| Formula | Space group | Functional | Result | lab value |
|---|---|---|---|---|
| SbSCl | C2/m | r2SCAN+D4 | density ρ 4.06 g cm⁻³; ΔE vs. competing phases 23 meV/atom | - |
| tetragonal BiAl2S4 | P4/nnc | DFT-r2SCAN | density ρ 3.75 g cm⁻³; ΔE vs. competing phases -44 meV/atom; cohesive energy (E<sub>coh</sub>) 4.07 eV/atom | - |
| PbSO<sub>4</sub> | I4<sub>1</sub>/a | DFT-r2SCAN | density ρ 6.34 g cm⁻³; cohesive energy (E<sub>coh</sub>) 4.41 eV/atom | PbSO4 (Pnma): cohesive energy = 2390.4 kJ/mol (298.15 K, atomisation enthalpy at 298 K); PbSO4 (anglesite, Pnma): density = 6.2 g/cm³ |
| SrCaI2F2 | P4mm | r2SCAN+rVV10 | density ρ 4.60 g cm⁻³; ΔE vs. competing phases 12 meV/atom; cohesive energy (E<sub>coh</sub>) 4.59 eV/atom | - |
| InAlSiS4 | Fdd2 | DFT-r2SCAN | density ρ 2.82 g cm⁻³; ΔE vs. competing phases 38 meV/atom; cohesive energy (E<sub>coh</sub>) 4.07 eV/atom | - |
| TlBi<sub>3</sub>O<sub>4</sub>Cl<sub>2</sub> | Amm2 | DFT-r2SCAN | density ρ 7.97 g cm⁻³; ΔE vs. competing phases -1 meV/atom; cohesive energy (E<sub>coh</sub>) 3.61 eV/atom | - |
| NaVMoO<sub>6</sub> | P-1 | DFT-r2SCAN | density ρ 3.81 g cm⁻³; ΔE vs. competing phases -10 meV/atom; cohesive energy (E<sub>coh</sub>) 5.49 eV/atom | - |
| WTc | Pm-3m | DFT-r2SCAN | density ρ 15.51 g cm⁻³; ΔE vs. competing phases 52 meV/atom; cohesive energy (E<sub>coh</sub>) 7.07 eV/atom; Fermi-level density of states 0.93 per eV per atom | - |
| YbPdIn<sub>2</sub> | Cmcm | DFT-r2SCAN | density ρ 9.48 g cm⁻³; ΔE vs. competing phases -38 meV/atom; cohesive energy (E<sub>coh</sub>) 3.46 eV/atom; Fermi-level density of states 0.72 per eV per atom | - |
| MoO<sub>3</sub>·H<sub>2</sub>O | Cm | r2SCAN+rVV10 | density ρ 3.59 g cm⁻³; ΔE vs. competing phases 28 meV/atom; cohesive energy (E<sub>coh</sub>) 4.78 eV/atom | H2MoO4 (phase not stated): density = 3.112 g/cm³ |
| ZrGe<sub>2</sub>O<sub>6</sub> | P-31m | DFT-r2SCAN | density ρ 5.87 g cm⁻³; ΔE vs. competing phases 35 meV/atom; cohesive energy (E<sub>coh</sub>) 5.83 eV/atom | - |
| ScAlCO | P3m1 | DFT-r2SCAN | density ρ 3.57 g cm⁻³ | - |